Computed values

## bare GaAs(110) + 1.5 Cl/nm², recoil ejection of AsCl from the surface, COM kick to AsCl along the outward normal, 3 As-Ga bonds to slab, group's As at depth 1.99 Å from topmost atom, A_cell = 1.35 nm², T = 0 K
r2SCAN molecular dynamics results
remark: not checked against measurements
estimated residual outward kinetic energy of AsCl after escape, for a recoil energy of 6.19 eV: 0.14 eV
estimated residual outward kinetic energy of AsCl after escape, for a recoil energy of 6.774 eV: 0.97 eV